Calculated properties

SbOCl2Br (space group C2/m) was studied in DFT-LDA (remark: doubtful), where its harmonic mean of the directional hole effective masses equals 1.959 mₑ. Within HSE06 hybrid DFT, Al3NP2 (space group Imm2) (under 20 GPa) is found to have a cell parameter a of 3.433 Å, a lattice constant b of 10.54 Å, a c lattice constant of 4.764 Å, a D_calc of 3.024 g/cm^3, an average nearest-neighbor distance ⟨dNN⟩ of 1.980 Å and a minimum first-shell distance around N of 1.835 Å. Within r2SCAN meta-GGA, Ga4N2AsSb (space group Pmm2) is found to have a formation energy of -0.05 eV per atom. SnSb2Te4 (space group R-3m) (-1.2% biaxial strain in the (0001) plane) was studied in HISS, where its theoretical minimum direct energy gap equals 0.644 eV. Within r2SCAN+SOC, TiNbMoCu (space group F-43m) (+1% biaxial strain in the (001) plane) is found to have a cell volume per atom of 15.6 Å3/atom. Within revPBE0, CaAgSeCl (space group R-3m) ((0001) in-plane biaxial strain of +3%, no out-of-plane cell relaxation) is found to have a theoretical minimum direct energy gap of 3.331 eV. TaRhNi2 (space group I-4m2) was studied in DFT (PBEsol), where its formation energy equals -0.42 eV per atom. NaICl2 (space group C2/c) (+1% (001) biaxial strain) was studied in r2SCAN meta-GGA, where its E_strain equals 0.376 meV/atom and its average in-plane stress (tensile positive) equals 0.192 GPa. Au2Zn3 (space group P-3m1) was studied in SOGGA, where its D(E) averaged from about 0.2 eV below to about 0.2 eV above EF equals 0.302 states/eV per atom. TaRhNi4 (space group F-43m) (+0.75% biaxial strain in the (001) plane) was studied in HSE06 hybrid DFT, where its cell volume per atom equals 11.9 Å3/atom. Within r2SCAN meta-GGA, IrCu2Al (space group P2/m) is found to have a formation energy of -0.35 eV per atom. Within DFT (PBEsol), YZn2Si (space group Amm2) (fixed YZn2Ga cell) is found to have a theoretical band gap Eg of 0.00 eV. Within HISS, chalcopyrite CdSnP2 (space group I-42d) is found to have a cell volume per atom of 25.0 Å3/atom. Sn2Ge3S2Se3 (space group R3m) was studied in r2SCAN+rVV10, where its cell volume per atom equals 23.6 Å3/atom. Within vdW-DF3-opt2, Ta3Sc2Zn (space group P4/mmm) is found to have a formation energy of 0.14 eV per atom. Within HSE06 hybrid DFT, SnSi2Ge2 (space group Cm) is found to have a theoretical band gap Eg of 0.76 eV.